First-principles data

At the transition-state theory on optB88-vdW//r2SCAN+rVV10 level, the reaction O-H* + SiMe2(C2H4CF3)(NMe2) → O-SiMe2(C2H4CF3)* + HNMe2 (SiMe2(C2H4CF3)(NMe2) = (dimethylamino)dimethyl(3,3,3-trifluoropropyl)silane) on methylated amorphous SiO2 (a model of SiOCH), with 2.8 Si-CH3 and 1.4 OH per nm² (1.45 nm² cell, gas at 10 Pa) (remark: not checked against measurements; one patch of a glass that a learned potential made; the slab may have a lower form) shows a kB T² d ln k_des/dT for the gaseous product at 250 °C of 0.35 eV and a base-10 logarithm of the product desorption rate constant in s⁻¹ at 250 °C of 12.0.
At the PBEsol ΔSCF on r2SCAN+rVV10 geometries level, a surface In atom (bonded to 4 O, and to Cl of the adsorbate; 1.1 Å below the adsorbate-free surface's top heavy atom) beside intact adsorbed Si2Cl6 on bare amorphous InGaZnO4 (coverage 0.86 per nm²) (remark: its lab check passed, but had no case like this; one small patch, and a learned potential made the glass; at best metastable, as a reacted form is lower) shows an In 3d5/2 BE shift from the substrate signal of 0.47 eV.